DFT results

crystal	symmetry	system	functional	remark	result	lab value
CoFe₂Mn₃Pt₂	C2/m	-	PBE	-	density of states within about 0.4 eV of the Fermi level 1.210 states/eV per atom; spin polarisation near the Fermi level -19.80 %; largest spin moment on one atom 3.229 μB	-
Ta3Nb2C5	R-3m	-	r²SCAN+D3(BJ)-ATM+SOC	-	density of states within about 0.4 eV of the Fermi level 0.332 states/eV per atom	-
R-phase bismuth ferrite	-	-	PBEsol	not the ground state	density of states within about 0.4 eV of the Fermi level 0.530 states/eV per atom; spin polarisation near the Fermi level -48.63 %; largest spin moment on one atom 3.430 μB	ordered moment 3.75 μB (R3c, for Fe)
NaCl-type hafnium carbide	-	-	r²SCAN	-	density of states within about 0.4 eV of the Fermi level 0.114 states/eV per atom	-
HfN₄TiZr₂	Pmm2	neutral Zr-on-Hf antisite defect (Zr_{Hf}), periodic cell with 32 atoms	PBEsol	-	density of states within about 0.4 eV of the Fermi level 0.344 states/eV per atom	-
Ge₂Sn	P-3m1	-	PBEsol	doubtful	density of states within about 0.4 eV of the Fermi level 0.096 states/eV per atom	-
NbFeB	P31m	-	PBEsol	-	density of states within about 0.4 eV of the Fermi level 0.623 states/eV per atom; spin polarisation near the Fermi level 1.53 %; largest spin moment on one atom 0.055 μB	-
NbSeTe	P-3m1	S on the Se site (S_{Se}), 1/8 substitution	PBE+D3(BJ)	-	density of states within about 0.4 eV of the Fermi level 0.721 states/eV per atom	-